Simulation summary

GGA-PBEsol gives the Co monomer on Cu(111) with a quarter of the first-layer atoms replaced by Mn (remark: the added element's arrangement is assumed) a nearest Cu neighbor distance in the transition-state geometry of the most favorable hop of 2.29 Å, a height h at the TS of the most favorable hop, above the top atom of the clean surface of 1.59 Å, an atoms-in-molecules (AIM) charge at the saddle point of the minimum-barrier hop of 0.09 e and an unsigned Hirshfeld spin moment of the adatom in the transition state for the easiest hop of 1.99 μ_B.